DFT results

clean (101) face of TiO2 in the anatase structure, surface Ti atom (bonded to 5 O, and to I of the adsorbate; 0.8 Å below the adsorbate-free surface's top heavy atom; one of 2 alike) beside intact adsorbed SiH2I2, coverage = 0.86/nm2 by r²SCAN+rVV10 (remark: at best metastable, as a reacted form is lower) -> Ti-O bond length (min) 1.79 Å, Ti-O bond length (max) 2.03 Å, substrate–adsorbate bond distance d(Ti–I) 3.28 Å